Computed values

* N at the symmetric (10-11)[1-210] tilt GB in Ru (hcp), solute concentration per unit boundary area: 1.52 nm⁻²: DFT (r2SCAN) (remark: this method missed its lab check) segregation energy at the most favorable segregation site, referenced to the lowest-energy bulk Ru site (negative means segregation is favorable) -0.69 eV